Calculated properties

Formula	System	Theory	Remark	Result
trisilylamine adsorbed on bare amorphous InGaZnO4	coverage 0.86 per nm², intact	r2SCAN+rVV10	not checked against measurements; one small patch, and a learned potential made the glass; at best metastable, as a reacted form is lower in r2SCAN+rVV10	electronic adsorption energy ΔE_ads, exothermic negative -1.90 eV
α-quartz SiO2(10-10) with 7.6 vicinal silanols per nm²	band of the Si-O stretch of OH bonded to Si (mixed with the motion of the slab's own bonds; the higher in wavenumber of 2 such; 5 modes per cell), cell area 1.3 nm²	rev-vdW-DF2	not checked against measurements	IR band intensity per simulation cell (electric field along the surface normal) 450 km/mol